First-principles data

compound & case & method & remark & change in adsorption energy from the clean surface (positive if weaker) [eV] \\
\hline
CH3CH(CH3)OH adsorbed on the (111) face of iridium with an existing adlayer of 3.1 acac/nm² & 1.61 nm² cell, acac: acetylacetonate & RPBE//rev-vdW-DF2 & the same calculation in rev-vdW-DF2 missed its lab check on clean surfaces; the layer has a lower arrangement that the search missed; the search may have missed a lower arrangement of the layer; the clean surface's cell may differ in width; it binds differently on the clean surface & 1.34 \\
N2O adsorbed on Ru(0001) precovered with 3.1 Me-amd per nm² & 1.59 nm² cell, Me-amd: N,N'-dimethylacetamidinate & optB88-vdW//rev-vdW-DF2 & the same calculation in rev-vdW-DF2 missed its lab check on clean surfaces; an adsorbed state may be short-lived; the clean surface's cell may differ in width & 0.01 \\